| Crystal | Symmetry | Case | Method | Result |
|---|---|---|---|---|
| LaAl2Si2 | P-3m1 | - | r²SCAN | density of states within about 0.2 eV of the Fermi energy 0.370 states/eV per atom |
| MnAl3 | P42/mnm | - | BLYP | density of states within about 0.4 eV of the Fermi energy 0.361 states/eV per atom; spin polarization near the Fermi level 18.48 %; max. atomic spin moment ms 0.930 μ_B |
| ReB3 | R-3m | +3% biaxial strain in the (0001) plane | r²SCAN | volume per atom 9.4 Å³/atom |
| C6H10Cl4N4Sn | P-1 | external pressure of 2 GPa | HSE06+D3 | maximum distance from H to its first-shell neighbors 1.078 Å; ΔV/V0 -13.34 % |
| Hf2InN | R-3m | +1% uniaxial deformation along [11-20] | r²SCAN | volume per atom 16.8 Å³/atom |
| HfPdAgAl | F-43m | - | HISS | volume per atom 16.9 Å³/atom |
| C12H8N2Se4 | P-1 | - | optB88-vdW | calculated minimum direct band gap 0.582 eV |
| Sc4Au3Cu | P4/mmm | -0.75% biaxial strain in the (001) plane | r²SCAN | volume per atom 18.7 Å³/atom |